Computed values

When an N atom (in C5H12CuNO; bonded to 3 C and Cu) of the adsorbed product of the step O-H* + Cu(dmap)2 → O-Cu(dmap)* + Hdmap (dmap = 1-dimethylamino-2-propoxo) on α-cristobalite SiO2(101) with 4.9 single silanols per nm² (coverage 0.61 per nm²) is calculated with PBEsol ΔSCF on r2SCAN+rVV10 geometries (remark: its lab check passed, but had no case like this; the product may have lower forms), the N 1s BE (vs. E_vac of the adsorbate-free surface, one-point calibration to experiment) is 406.52 eV.
When a rearranged form of bare C54-TiSi2(001), after adsorbing 3.8 I per nm² (1.57 nm² slab cell) is calculated with r2SCAN+rVV10 (remark: a rebuilt layer, which a real surface needn't reach; r2SCAN+rVV10's magnetism here may be an artefact), the WF is 5.05 eV and the work function change relative to the unmodified surface is 0.55 eV.
We ran DFT-PBEsol on F diffusion along the coincidence interface of Rh(111) with bcc Ta(110) (6:5 surface unit cells, twist angle 19.5°, in-plane strain in Ta of -0.4% and -2.4%) (remark: the same calculation in r2SCAN missed its lab check; an idealized interface; metastable, as the host can rebuild around the defect; the defect probably lies lower away from the interface) and found that its segregation energy relative to the most stable site in bulk Rh (negative = favourable) is -1.53 eV.
We ran B3LYP-D4/C-PCM on the second intermediate of the Si(OH)3–OSi(OH)3 cluster (modelling SiO2) during hydrolytic cleavage of its Si–O bond in water (6 further explicit waters, in pure water, associative path; at this point: adduct) and found that its Si(central)–O(leaving) bond length is 1.773 angstrom.
When an O–O defect pair (O_i–O_i) in monoclinic InGaZnO4 (space group P2/m, #10) (cation-ordered structure, total magnetic moment 1 μB for q = -1 and 0 μB for q = -2) is calculated with DD-r2SCAN + one-dimensional multiphonon theory with HSE06 coupling (remark: one charge is never the lowest (negative U); the pair isn't bound at some charges; from an extrapolated curve; other routes probably dominate; such values missed their lab check badly, and real capture can be far faster), the σp(T = 300 K) for direct multiphonon capture of a hole at a defect of charge -2 is 9.5e-19 cm².
When the reaction AlH2(N(CH3)2)* → AlH2* + N(CH3)2* on Al/Cu-terminated θ-CuAl2(101) is calculated with harmonic transition-state theory on rev-vdW-DF2 (remark: this method missed its lab check on barriers), the log₁₀ of the forward rate constant kf (s⁻¹) at 200 °C is 6.1, the log₁₀ of the forward rate constant kf (s⁻¹) at 300 °C is 7.5, the log₁₀ of the forward rate constant kf (s⁻¹) at 400 °C is 8.4, the log10 of the reverse rate constant in s⁻¹ at 300 °C, per site at unit coverages is 9.8 and the log10 of the reactive sticking coefficient at 300 °C is 0.0.
We ran PBE0-D3(BJ)/SMD//B3LYP-D4 on the aqueous cleavage of the Si-N bond of SiF3-N(CH3)SiH3 (a cluster model of SiCN) by water (3 further explicit waters, in pure water, associative path) (remark: this method missed its lab check; the change with temperature is unreliable; ωB97M-V's Si-N barriers are far below those from measured etch rates) and found that its log10 k (Eyring, per bond, k in s⁻¹, 80 °C, pure water) is 4.8 and its log10 k (Eyring, per bond, k in s⁻¹, 160 °C, pure water) is 4.8.
When the reaction Al-N + NH3 → Al-NH2 + H-N of one molecule with one Al-N bond in non-crystalline Al3O3N (at one 1.92 Å bond picked as typical, with the attacked Al bonded to 2 O and 2 N, and the leaving N to 4 Al at angles of 100°, 101° and 113° to the bond, at the transition state) is calculated with r2SCAN+rVV10 (remark: a learned potential made the glass; other bonds change too), the Bader charge on the attacked Al atom is 2.46 e, the partial charge (Bader) on the leaving N is -2.15 e, the QTAIM charge of the molecule's N atom is -1.59 e and the Bader effective charge of the H atom that undergoes transfer is 0.39 e.
When Al on Y's site in cubic Y2O3 (space group Ia-3) (charge +2, spin 1, on the Y site with 6 O at a mean 2.28 Å, about C2 symmetry, nucleus: O with 4 Y at 2.22 to 2.38 Å, 2.74 Å from the atom with the most spin, mean of 2 alike) is calculated with DD-PBE0 on HSE06 geometries, the ¹⁷O Fermi contact term is -7.34 MHz, the uniaxial hyperfine constant b of the oxygen-17 nucleus (A∥ = a + 2b) is -6.14 MHz and the Voronoi spin population of the atom is 0.069 electrons.
When an antipolar o-HfO2 (100) film (Pbca, freestanding, 6 cation layers thick) (Miller indices referred to a 10.0 × 5.2 × 5.0 Å cell, 2 NH3 adsorbed per 26 Å² surface cell on each side) is calculated with r2SCAN+rVV10 (remark: not checked against measurements; the bare film is only metastable), the reaction energy per NH3 taken up by the bare film (negative if exothermic) is -1.488 eV.
When the band of the symmetric N-H stretch of hydrogen-bonded NH2 bonded to Hf and Si (one mode per cell) at the reacting site after the step N-H* + HfI4 → N-HfI3* + HI on NH2/NH-terminated β-Si3N4(0001) (6.0 NH2 nm⁻², 6.0 NH nm⁻²) (1.5 nm² per periodic cell) is calculated with r2SCAN+rVV10 (remark: the product may have lower forms), the bond length averaged over the stretching bonds is 1.018 angstrom, the Cartesian interatomic force constant along the bond is 39.0 eV/Å² and the hydrogen bond length H···I or H···N is 2.37 angstrom.
When an O atom (bonded to 2 In and 2 Zn; 3.13 Å from the defect) at an O vacancy holding one H (charge +1; as H on metal; the missing O was bonded to 3 In; nearest metals In at 1.7 Å, In at 2.0 Å, In at 3.3 Å, Zn at 3.5 Å and In at 3.6 Å) in amorphous In-Zn oxide (In:Zn = 2:1) is calculated with DFT (r2SCAN) (remark: not checked against measurements; a learned potential made the glass; includes a lasting rearrangement of the glass; without the cell's charged background, about 0.2 eV higher per unit of positive charge; with the core hole its sign may differ), the O 1s BE shift (initial state only) vs. mean O BE of the defect-free film is 0.20 eV and the ΔEB(O 1s, initial state) with respect to the same site in the defect-free cell is -0.09 eV.